Calculations on Lu2InSn3O6 (space group C2/m) with r²SCAN yield a lowest optical phonon at the zone centre (negative if imaginary) of 51.14 cm⁻¹.
With LDA, we obtain for tetragonal ordered CsNaSe<sub>0.5</sub>Te<sub>0.5</sub> (space group P4mm) a computed band gap of 1.98 eV.
Calculations on AgSc4Zr (space group P4/mmm) with MACE-MPA-0 (machine-learned potential) yield a formation energy of -0.06 eV/atom.
Calculations on monoclinic ordered Ba<sub>2</sub>CuSb<sub>1.5</sub>P<sub>0.5</sub> (space group Cm) with r2SCAN+rVV10 yield a computed band gap of 0.00 eV.